DFT results

| Crystal | System | Functional | Remark | C_Q(⁶⁷Zn) [MHz] |
|---|---|---|---|---|
| amorphous InGaZnO4 generated with a cooling rate of 3 K/ps | Zn atom (bonded to 4 O; 3.49 Å from the defect) at an O vacancy holding one H (charge +1; as H on metal; the missing O was bonded to 2 Ga and 1 Zn; nearest metals Ga at 1.7 Å, Zn at 1.8 Å, Ga at 2.1 Å, Zn at 3.6 Å and In at 3.6 Å) | LAK on r2SCAN geometries | such values missed their lab check; a learned potential made the glass; includes a lasting rearrangement of the glass | 27.3 |